At the BEEF-vdW on rescaled rev-vdW-DF2 geometries level, outward F diffusion at the Si/Ti-terminated (131) facet of C54-TiSi2 (axes a < b < c, the most weakly bound atom of an adsorbed layer of 5.4 F atoms/nm² (4 per cell), with the others left on the surface, from its most stable site up to 2.15 Å deep to that on the surface) (remark: not checked against measurements; the saddle leads to a state with a displaced host atom) shows an overall barrier (without zero-point energy) of 0.08 eV.
According to r2SCAN+rVV10, the etch step *RuOCl + *Cl → RuOCl2(g) (the Ru is an adatom, and takes Cl from the terrace) on Cl-covered Ru(10-10) (1.1 Cl atoms per nm² on the terrace) (lateral cell area of 0.92 nm²) (remark: not checked against measurements; r2SCAN+rVV10's magnetism here may be an artefact; the open-shell product is less sure) has an overall barrier (largest rise from any state to a later one, desorption included) of 7.27 eV.